Calculations on the Mo vacancy on Si-terminated C11b MoSi2(112) (top atoms shifted to the lowest form found in the cut's own cell) with RPBE + transition-state theory with r²SCAN vibrations (remark: the same calculation in r2SCAN missed its lab check on pure metals' adatoms; its lowest form is Si vacancy plus Mo vacancy plus Si adatom; a lower path may exist; a lower form of the defect may exist; may depend on the cell's size; this form of the face wouldn't be stable in equilibrium) yield a log10 D of the defect itself, not weighted by its concentration, in cm²/s at 300 °C across [11-1] of -35.2.
Calculations on a C atom (in CH3; bonded to 3 H, and to Si of the surface) of reacted ZnMe2 (split into CH3ClZn (with Cl from the slab, with no bond to the surface) and CH3 (on Si)) on Si(100)-(2×1):Cl with Cl–Si–Si–Cl dimers (coverage 0.85 per nm²) with r²SCAN ΔSCF on r²SCAN+rVV10 geometries (remark: not checked against measurements; other products may be lower) yield a core-level C 1s binding-energy shift (relative to C bonded to 3 H and Zn in gaseous ZnMe2) of -0.32 eV, an initial-state part of the C 1s shift (relative to C bonded to 3 H and Zn in gaseous ZnMe2) of 1.61 eV and a final-state (screening) part of the C 1s shift (relative to C bonded to 3 H and Zn in gaseous ZnMe2) of -1.93 eV.
With binary-encounter-Bethe (BEB) theory on G0W0 levels//ωB97X-D3(BJ), we obtain for gaseous PhCN (name: benzonitrile) (remark: not checked against measurements) an electron-impact ionization rate constant (Maxwellian EEDF, Te = 2 eV) of 3.4e-16 m³/s, an electron-impact ionization rate constant (Maxwellian EEDF, Te = 3 eV) of 2.9e-15 m³/s, an electron-impact ionization rate constant (Maxwellian EEDF, Te = 5 eV) of 2e-14 m³/s and an electron-impact ionization rate constant (Maxwellian EEDF, Te = 10 eV) of 1.1e-13 m³/s.
Calculations on a Mg-for-Cu substitution in cuprite Cu2O (net spin 1 μB at charge 0 and 0 μB at charge -1, in a metastable form at charge 0) with hybrid DFT (HSE06) yield a configuration-coordinate difference ΔQ between the q = 0 and q = -1 equilibrium geometries of 3.16 amu^½ Å and a largest shift in atomic position between the relaxed 0 and -1 charge states of 0.23 Å.
Calculations on polar Pca2₁ Hf0.5Zr0.5O2 with cation-site fractions of 3.12% Ba and 3.12% W (stress-free, one quasi-random Hf15Zr15BaWO64 cell, uniform polarization reversal with oxygen crossing the cation planes, through Pbcm) with DFT-LDA (remark: not checked against measurements) yield a ΔEsw (switching barrier) of 131.1 meV per formula unit, an energy of the switched state relative to the initial state, with the dopant sites unchanged of 0.5 meV per formula unit and a spontaneous polarization Ps (half the switched charge along c) of 66.5 μC cm⁻².
Calculations on a Ga atom (neighbours O at 1.85, 1.85 and 1.89 Å; H at 1.65 Å; nearest metal In at 3.33 Å; 1.65 Å from the defect) at an O vacancy with one H 3.7 Å away (charge -1; as H on metal; the missing O was bonded to 2 In and 1 Ga; the metals nearest to the vacant site are In at 2.0 Å, In at 2.0 Å, In at 3.4 Å, In at 3.4 Å and In at 3.5 Å) in amorphous In-Ga oxide (In:Ga = 3:1) with LAK on r²SCAN geometries (remark: such values missed their lab check; a learned potential made the glass; metals trap two of the electrons, and in HSE06 such forms are almost never as stable as charge +1) yield a ⁷¹Ga QCC (C_Q) of 22.9 MHz and a η (EFG) of 0.58.
Calculations on the gas-phase reaction TaHF4 + H2 → TaH2F3 + HF with CCSD(T)//ωB97X-D3(BJ) (remark: the same calculation in ωB97M-V missed its lab check on activation energies; the saddle lies below the separated products; its basis overbinds saddles with such heavy atoms, so the barrier is probably too low) yield a ΔH‡ (298 K, singlet path, vs. separated reactants) of 159.0 kJ/mol.
Calculations on a single Ti adatom on 3%-biaxially-tensile-strained monolayer WS2 with HSE06//r²SCAN+rVV10 (remark: the same calculation in r2SCAN+rVV10 missed its lab check on barriers; the program warned about an electronic state; may depend on the cell and k-mesh) yield a lowest hopping diffusion barrier of 0.404 eV.
With LAK on r²SCAN geometries, we obtain for an O atom (bonded to 4 Zn; 2.77 Å from the defect) at interstitial H (charge -1; as H on metal; nearest metals Zn at 1.7 Å, In at 1.9 Å, In at 2.8 Å, Zn at 2.8 Å and Zn at 2.9 Å) in a-In-Zn-O (cation ratio In:Zn = 1:5) (remark: such values missed their lab check; a learned potential made the glass; usually not the lowest form at this charge) a ¹⁷O quadrupole coupling constant (C_Q) of 1.88 MHz.
Calculations on P on O's site in wurtzite ZnO in P63mc (net spin 1 μB at charge 0 and 0 μB at charge -1) with HSE06 + one-dimensional multiphonon theory (remark: from an extrapolated curve; other routes probably dominate; such values missed their lab check badly, and real capture can be far faster) yield a hole trapping cross-section at 300 K, direct multiphonon mechanism, trap charge -1 before capture of 1.2e-19 cm², a hole trapping cross-section at 150 K, direct multiphonon mechanism, trap charge -1 before capture of 1.6e-20 cm², a hole trapping cross-section at 450 K, direct multiphonon mechanism, trap charge -1 before capture of 9.4e-19 cm², a direct multiphonon hole capture coefficient at 300 K for the defect in charge state -1 of 1.1e-12 cm³/s and an Ea(σp) near 300 K, q = -1 before capture of 0.12 eV.
With DLPNO-CCSD(T)/CBS//B3LYP-D4 plus ωB97M-V/SMD solvation, we obtain for the aqueous cleavage of the Si-C bond of SiF3-CH2NH2 (a cluster model of a low-k film, as made or after a plasma) by OH⁻ (3 further explicit waters, etchant at 1 mol/L, associative path) (remark: this method missed its lab check) a ΔG of the product complex vs. separated reactants (25 °C) of -173.4 kJ/mol.
With DD-PBE0, we obtain for interstitial H in amorphous In-Hf oxide (In:Hf = 5:1) (Fermi level at the conduction band minimum, against ½H2) (remark: a learned potential made the glass; not checked against measurements) a std. dev. over samples of E_f at the most stable site, charge +1 of 0.16 eV and a standard deviation across samples of the formation energy at the most stable site in charge state -1 (hydride only for charge -1) of 0.13 eV.